Compound; Symmetry; Theory; Log moment slope with log volume; Hydrostatic bulk modulus [GPa]
Mn6AlGe; Pm-3; r2SCAN meta-GGA; 0.92; 73.5
Zr5Mn4Au; P4/mmm; r2SCAN meta-GGA; 0.84; 90.9
La2Si3; Cmcm; r2SCAN meta-GGA; -5.71; 79.1
Hf3Co8Pd; R3m; r2SCAN meta-GGA; 1.12; 180
FeRh4Ge2; R-3m; r2SCAN meta-GGA; 0.46; 204
BaAl(PO4)2; P-3m1; r2SCAN meta-GGA; 0.15; 73.8
Cr2Ir3B5; Imm2; r2SCAN meta-GGA; 4.57; 261
MgHfCoIr; F-43m; r2SCAN meta-GGA; 2.19; 154
CuMnCr4S8; F-43m; r2SCAN meta-GGA; 0.44; 93.1
CoTi3Se6; R-3; r2SCAN meta-GGA; 1.28; 59.5
LaFe2GeP; I4mm; r2SCAN meta-GGA; 1.00; 81.6
Ta2Fe3Pt4; C2/m; r2SCAN meta-GGA; 0.77; 227
Y2CoCu; Amm2; r2SCAN meta-GGA; 1.60; 66.2
Sc4CBiSb; Cmcm; r2SCAN meta-GGA; -0.37; 78.7
Na2CeCu2Te4; C2/m; r²SCAN+rVV10; 5.35; 27.9
LaFe6Ga6; Immm; r2SCAN meta-GGA; 1.47; 95.6